Formula & Symmetry & Case & Functional & Remark & Result \\
\hline
VCrIr2 & P4/mmm & (212) surface & r2SCAN & - & WF 4.52 eV \\
Ca$_{2}$Rh$_{3}$Al$_{5}$ & Ibam & - & r2SCAN & - & volume 18.0 Å³/atom \\
Y$_{2}$AlTe (010) & Cmcm & - & r2SCAN & - & WF 3.57 eV \\
cubic cobaltosic oxide (210) & - & - & r2SCAN & - & specific surface energy 2.36 J/m2 \\
TlIn$_{3}$Al$_{8}$P$_{12}$ & P1 & - & r2SCAN & - & volume 22.1 Å³/atom \\
MoCr$_{4}$ & I4/m & - & r2SCAN & - & ρ 7.49 g/cm^3; decomposition energy (negative if stable) 97 meV per atom; cohesion energy 3.82 eV per atom; DOS at the Fermi level 0.22 per eV per atom \\
KGeON & Pca2$_{1}$ & - & r2SCAN & - & ΔE$_{f}$ -1.17 eV per atom \\
Cu16GaAl15Se24S8 & P1 & - & B3LYP & - & theoretical band gap with SOC 2.52 eV; ρ 4.29 g/cm^3; decomposition energy (negative if stable) 7 meV per atom \\
GaV$_{3}$O$_{9}$ (100) & C2/c & - & the study of adsorption in HSE06 (starting from r2SCAN's structures) & - & OH adsorption energy (HSE06) 1.35 eV \\
Nb$_{2}$CuAl$_{3}$ & R$\bar{3}$m & - & r2SCAN & - & rigidity modulus 126 GPa; modulus of elasticity in tension 301 GPa \\
pyrochlore Tb$_{2}$Zr$_{2}$O$_{7}$ & - & - & r2SCAN & - & ρ 7.01 g/cm^3; decomposition energy (negative if stable) 40 meV per atom \\
Ba$_{2}$ZnP$_{2}$ & Ibam & - & r2SCAN+rVV10 & - & ρ 4.73 g/cm^3; decomposition energy (negative if stable) -46 meV per atom; cohesion energy 3.76 eV per atom \\
Sc5Te2 & Cmcm & - & r2SCAN+rVV10 & - & ΔE$_{f}$ -0.77 eV per atom \\
L12 YPd3 & Pm-3m & (111) surface & r2SCAN & - & specific surface energy 1.49 J/m2 \\
Rb16Fe15TiF48 & I4/mmm & - & r2SCAN+U & - & ρ 4.49 g/cm^3; decomposition energy (negative if stable) 22 meV per atom \\
La$_{7}$InNb$_{24}$O$_{72}$ & Cm & - & r2SCAN & - & ρ 5.13 g/cm^3; decomposition energy (negative if stable) 38 meV per atom; cohesion energy 6.79 eV per atom \\
Mg3Au6Zn & P21/m & - & r2SCAN & - & volume 17.1 Å³/atom \\
Ruddlesden-Popper Ba2SnO4 & I4/mmm & - & DD-r2SCANH with spin-orbit coupling & - & offset of the lowest direct gap above the band gap computed with DD-r²SCANH 0.32 eV \\
CuZnAuSiTeSe$_{2}$S & P2$_{1}$ & - & r2SCAN & - & volume 23.4 Å³/atom \\
IrS$_{4}$ & P2$_{1}$/c & - & r2SCAN & - & ΔE$_{f}$ -0.27 eV per atom \\
InSbS$_{4}$ & P2/m & - & rev-vdW-DF2 & - & volume 22.9 Å³/atom \\
CaYIO6 & P-31c & - & r2SCAN & - & rigidity modulus 48 GPa; modulus of elasticity in tension 122 GPa \\
In$_{3}$Te$_{4}$ & R$\bar{3}$m & - & r2SCAN+rVV10 & - & ΔE$_{f}$ -0.40 eV per atom \\
CaPt5Si12 & C2/m & - & r2SCAN & - & equilibrium crystal shape (ECS) elongation 1.04; Wulff shape flatness 1.247; percentage of total facet area from the dominant form in the equilibrium morphology 19 %; Wulff-averaged surface energy 1.16 J/m2; formation energy of a 5-nanometer particle -0.324 eV per atom; equilibrium crystal shape (ECS) sphericity Ψ 0.94 \\
DyFeBr & R$\bar{3}$m & - & r2SCAN & 4f moments left out; the magnetic order is undecided & largest atom-resolved magnetic moment 1.73 μB; saturation magnetic polarisation J$_{s}$ 0.19 T; absolute spin polarisation at the Fermi level 67 %; min(E$_{non}$-FM) − E$_{FM}$ 0.0 meV per magnetic atom \\
carbon dioxide (CO$_{2}$) & P4$_{2}$/mnm & - & r2SCAN+rVV10 & - & ΔE$_{f}$ -1.38 eV per atom \\
Cu$_{2}$SiTe$_{3}$ & Cc & - & HSE06 with spin-orbit coupling where it matters, averaged at 300 K, over all directions & - & HSE06 mean hole effective mass m$_{h}$* 0.26 m₀ \\
Heusler Ru$_{2}$NbAl (110) & - & - & r2SCAN & - & r²SCAN adsorption energy E$_{ads}$ of molecularly adsorbed CH$_{4}$ -0.22 eV \\
tialite (dialuminium titanium pentaoxide) & - & - & QSGW with the vertex & - & quasiparticle band gap from QSGW including vertex corrections 6.43 eV; smallest direct gap in vertex-corrected quasiparticle self-consistent GW 6.65 eV \\
SrPtIn6 & P-6m2 & - & r2SCAN+rVV10 & - & theoretical bandgap energy 0.00 eV \\
Zr$_{6}$O & P$\bar{3}$1m & Si at an interstitial site & r2SCAN & - & Si–host binding energy for a single guest atom -0.43 eV; relaxation volume of one Si interstitial 22.7 Å³; change in total magnetic moment of the cell on adding one Si atom 0.00 μB \\
AlV$_{3}$O$_{9}$ & C2/c & - & HSE06 & - & theoretical smallest direct gap 3.90 eV \\